DFT results

formula	symmetry	system	theory	remark	result	observed
C6Cl6	P2_1/c	-0.5% (100) biaxial strain	HSE06+D3	-	volume 20.0 Å³ per atom	-
Ni-Au compound Ni7Au2	P-62m	-	MACE-MPA-0 (machine-learned potential)	-	bulk modulus 155 GPa	-
NaNCO	R3m	P = 12 GPa	GGA-PBEsol	-	lowest optical phonon at the zone centre (negative if imaginary) 173.5 cm⁻¹; mean electronic relative permittivity 2.445; long-wavelength refractive index (mean over directions) 1.563; birefringence (extraordinary less ordinary index) 0.272	NaNCO (F5_1 type, R3m) at ambient pressure: refractive index 1.627 (at 589 nm, along c)
NaSnH (sodium tin hydride)	P2_1/m	-	BEEF-vdW	-	volume 22.6 Å³ per atom	-
Ti-Co-Ni-Cu compound TiCoNiCu	Pmmm	-	SevenNet-0 (machine-learned potential)	-	shear modulus (Hill average) 49.86 GPa; Young's modulus (Hill average) 135.6 GPa; Poisson's ratio (Hill average) 0.360; longitudinal speed of sound in a polycrystal 5.352 km/s; transverse speed of sound in a polycrystal 2.505 km/s; elastic Debye temperature 367.1 K	-
RbLiCrO4 (rubidium lithium chromium oxide)	P6_3	-	GGA-PBEsol	-	shear modulus (Hill average) 15.27 GPa; Young's modulus (Hill average) 39.11 GPa; elastic constant C11 43.71 GPa; elastic constant C12 19.82 GPa; elastic constant C13 20.36 GPa	-
Y4Pt4Ga	C2/m	-	r2SCAN+rVV10	-	formation energy -1.23 eV per atom	-
SiClF3	Cmc2_1	P = 3 GPa	M06	-	computed smallest direct gap 8.879 eV	-
2H-SrNiO3	-	-	PET-OMat-S (machine-learned potential)	-	volume 12.2 Å³ per atom	-
Lu2AsTe	P-3m1	-	optB86b-vdW	-	density of states within about 0.4 eV of the Fermi level 0.382 states/eV per atom	-
Hf4Mo3	C2/m	-	r²SCAN	-	volume 18.8 Å³ per atom	-
HfPt2Se5Te	P3m1	-1.5% (0001) biaxial strain	r²SCAN	-	computed band gap 0.00 eV	-
In2Al4P3Bi3	P3m1	-	PET-OMAD-S (machine-learned potential)	-	formation energy -0.08 eV per atom	-
Ta-Cr-Fe compound Ta4CrFe3	I4/mmm	I4/mmm site ordering, fraction of unlike pairs = 50%	MS1	-	net magnetic moment 0.24 μB per atom	-
Mg6SiGe3	Amm2	-	WC	-	density of states within about 0.4 eV of the Fermi level 0.298 states/eV per atom	-
Cu-In-Sn compound Cu3In2Sn	Amm2	-	GGA-PBEsol	-	density of states within about 0.2 eV of the Fermi level 0.357 states/eV per atom	-
Ta4N5 (tantalum nitride)	I4/m	-1% (100) biaxial strain	MS1	-	density of states within about 0.2 eV of the Fermi level 0.169 states/eV per atom	-
InGa7Se5S3	P3m1	P = 3 GPa	HSE06+D3	-	volume 22.3 Å³ per atom	-
Zr2N2BrI	Pmm2	-	HSE06+D3(BJ)	-	volume 21.9 Å³ per atom	-
InP (indium phosphide)	-	-	TASK	-	mean electron effective mass 0.11 electron masses	electron mass 0.08 m_e (300 K)
ZnHfO3	R3c	-	GGA-PBEsol	-	elastic Debye temperature 451.6 K	-
La-Lu-Ni-Ga compound LaLuNi4Ga2	P-6m2	-	GGA-PBEsol	without LO-TO splitting	highest zone-center phonon frequency 251 cm⁻¹	-
Hf3ZrO8	I-42m	+2% biaxial strain in the (001) plane, other dimensions held	GGA-PBEsol	doubtful	hole mass (harmonic mean over directions) 1.434 m_e	-
Hf-Nb-Co-Cu compound HfNb3Co8Cu4	Pm-3m	at the lattice parameters of HfNb3Co8Al4	rMS-RPBEl	-	density of states within about 0.4 eV of the Fermi level 0.656 states/eV per atom	-